Calculated properties

Formula	Functional	Remark	Index of refraction at 1550 nm
amorphous arsenic-tellurium-selenium (25 at.% As, 49 at.% Te and 26 at.% Se)	r²SCAN with HSE06's shift	a learned potential made the glass	4.123
amorphous As40Se50Te10	r²SCAN with HSE06's shift	a learned potential made the glass	3.088